detailed balance with unit sticking on rev-vdW-DF2 run on AlCpCl2 adsorbed on Al/Cu-terminated η2-CuAl(001) (axes b < c < a) (remark: this method missed its lab check on binding energies) finished: lg(k_des/s⁻¹) at T = 200 °C = -6.1, lg(k_des/s⁻¹) at T = 300 °C = -2.1, lg(k_des/s⁻¹) at T = 400 °C = 0.8